Zr<sub>3</sub>CN<sub>2</sub> in #139 | PET-MAD-S 1.6 (machine-learned potential) | C44 125.2 GPa | VRH Poisson's ratio 0.215 | longitudinal acoustic velocity (polycrystalline average) 7.697 km/s | speed of sound (shear waves, polycrystal) 4.639 km/s | Debye temperature derived from elastic moduli 658.6 K
GeC<sub>3</sub> in #115 | GGA-PBE | volume per atom 8.7 Å³ per atom
RuWO<sub>4</sub> in #65, (010) face, film 6.8 angstroms in thickness | GGA-PBEsol | mean nearest-neighbour (NN) spacing 1.943 Å | slab thickness d between the centres of the outermost atoms 6.264 Å | closest atom–atom distance 1.936 Å
Sn3S4TeSe in P3m1 | r2SCAN+rVV10 (remark: doubtful: it includes the strain energy of another functional's geometry) | enthalpy of mixing ΔH<sub>mix</sub> from the P3m1 end members Sn<sub>3</sub>S<sub>4</sub>Se<sub>2</sub> and Sn<sub>3</sub>S<sub>4</sub>Te<sub>2</sub> 0.703 meV per atom
ordered PdSi<sub>0.5</sub>Ge<sub>0.5</sub> in #26, (010) face, film 12.3 angstroms in thickness | LDA | calculated band gap 0.00 eV
Ga<sub>3</sub>In<sub>2</sub>AsN<sub>4</sub> in #1 | GGA-PBEsol (remark: doubtful: the gap is so narrow that the bands may be inverted) | electron effective mass m* 0.03 mₑ
Hg4ZnTe5 in Cm, As substituting for Te (site 5 of 5), 1 in 15 | GGA-PBE | calculated HOMO-LUMO energy gap ΔE<sub>HL</sub> 0.000 eV
ordered Zr<sub>0.5</sub>Ti<sub>0.5</sub>Si, film, in (100) orientation,, approximately 7 Å thick, indexed in the ordered unit cell, with Co on the outermost Ti sites | GGA-PBE (remark: doubtful: the average over energy may be far from the value at the Fermi level itself, and can even change the other way) | density of states within about 0.2 eV of the Fermi energy 0.589 states/eV per atom